Formula  Symmetry  System  Theory  Remark  Result
amorphous SiO$_2$ surface with a free OH density of 1.4 nm⁻²  -  one impact of a neutral 25 eV Xe atom, normal impact, in-plane distance from the aim point 0.34 Å for O (depth 0.6 Å) and 1.46 Å for Si (depth 1.2 Å), sample at 0 K, depths referenced to the topmost host atom, negative outward  r2SCAN molecular dynamics  one trajectory, not a mean; a learned potential made the glass  instantaneous separation r between the projectile and its nearest neighbour at 1.3 fs 3.73 Å; instantaneous separation r between the projectile and its nearest neighbour at 11.8 fs 3.10 Å; instantaneous separation r between the projectile and its nearest neighbour at 22.3 fs 2.51 Å; instantaneous separation r between the projectile and its nearest neighbour at 34.3 fs 2.11 Å; instantaneous separation r between the projectile and its nearest neighbour at 37.3 fs 2.11 Å; instantaneous separation r between the projectile and its nearest neighbour at 47.8 fs 2.33 Å
rhombohedral LaAlO3  R-3c  N on O's site next to a vacancy of Al, charge +2, atom: O with 1 N at 1.28 Å and 4 La at 2.67 to 3.00 Å, 1.3 Å from the defect  PBEsol ΔSCF on r2SCAN geometries  such values missed their lab check; less sure, as charge may have moved towards the hole  binding-energy shift of the O 1s photoemission peak from its position in the defect-free material 3.36 eV
CH3CNCH(CH2)CH2 adsorbed on Al-terminated NiAl(100)  -  -  RPBE//rev-vdW-DF2  the same calculation in rev-vdW-DF2 missed its lab check  formation energy referenced to gas-phase CH$_4$, NH$_3$ and H$_2$ 4.98 eV
fluorinated ($\bar{1}$11) surface of monoclinic HfO$_2$ with 18.3 F atoms per nm²  -  C atom (bonded to 3 H and C; one of 2 alike) of intact adsorbed acetone, surface concentration Γ = 0.76 nm⁻²  HSE06 ΔSCF on r2SCAN+rVV10 geometries  its lab check passed, but had no case like this; the surface is metastable, as it has a lower form; a bond of the surface opens  E$_B$(C 1s) (adsorbate-free surface E$_{vac}$ = 0, calibrated to one experimental line) 291.70 eV